Simulation summary

| crystal | space group | system | method | largest atomic spin magnetic moment [μ_B] |
|---|---|---|---|---|
| C4H8CuN2O4 | P21/c | at 4 GPa | MN15 | 0.686 |